DFT results

Compound; Case; Functional; Remark; Result
hydroxylated (101) surface of α-cristobalite SiO2, 4.9 OH nm⁻², all single silanols; "reaction O-WCl4* + SiH4 → O-WHCl3* + SiH3Cl (ligand swap with a co-reactant; following O-H* + WCl5 → O-WCl4* + HCl; the grafted W is bonded to one O and one OH of the surface), surface supercell of 1.63 nm²"; transition-state theory on HSE06-D3(BJ)//r2SCAN+rVV10; not checked against measurements; "log10 of the rate of crossing the barrier in s⁻¹ (from the gas at 1 Torr, per free site, 100 °C) -2.5; log10 of the rate of crossing the barrier in s⁻¹ (from the gas at 1 Torr, per free site, 200 °C) -1.3; log10 of the rate of crossing the barrier in s⁻¹ (from the gas at 1 Torr, per free site, 300 °C) -0.4; log10 of the rate of crossing the barrier in s⁻¹ (from the gas at 1 Torr, per free site, 400 °C) 0.2; log10 of the rate constant of crossing the barrier in s⁻¹ (from the adsorbed state, 100 °C) 2.2; log10 of the rate constant of crossing the barrier in s⁻¹ (from the adsorbed state, 200 °C) 4.3"
Si(100)-(2×1), with one Cl on each dimer atom; etch step (*Si)2(*SiCl)Si• + NF3(g) → (*Si)2(*SiCl)SiF + NF2(g) (the dangling bond taking F from NF3), 1.18 nm² cell; transition-state theory on HSE06-D3(BJ)//r2SCAN+rVV10; "this method missed its lab check on barriers; semilocal DFT tends to lower or remove radicals' barriers"; "log10 of the rate of crossing the barrier in s⁻¹ (from the gas at 1 Torr, per free site, 25 °C) -0.1; log10 of the rate of crossing the barrier in s⁻¹ (from the gas at 1 Torr, per free site, 250 °C) 1.2; log10 of the rate of crossing the barrier in s⁻¹ (from the gas at 1 Torr, per free site, 600 °C) 2.1; log10 of the rate constant of crossing the barrier in s⁻¹ (from the adsorbed state, 25 °C) 8.4"